Calculated properties

r²SCAN+rVV10 predicts that wurtzite AlN alloyed with La at 4.17% of the cation sites (fully relaxed, single Al46La2N48 SQS) has a mean Born effective charge of Al (perpendicular to c) of 2.55 e, a mean Born effective charge of Al (along c) of 2.70 e, a mean Born effective charge of La (perpendicular to c) of 3.83 e, a mean Born effective charge of La (along c) of 3.90 e, a mean Born effective charge of N (perpendicular to c) of -2.61 e and a mean Born effective charge of N (along c) of -2.75 e.
r²SCAN+rVV10 predicts that wurtzite AlN alloyed with Gd at 33.3% of the cation sites ((0001) thin film under -2% biaxial strain, one quasirandom Al32Gd16N48 supercell) has a mean Born effective charge of Al (perpendicular to c) of 2.63 e, a mean Born effective charge of Al (along c) of 2.74 e, a mean Born effective charge of Gd (perpendicular to c) of 3.26 e, a mean Born effective charge of Gd (along c) of 3.34 e, a mean Born effective charge of N (perpendicular to c) of -2.84 e and a mean Born effective charge of N (along c) of -2.94 e.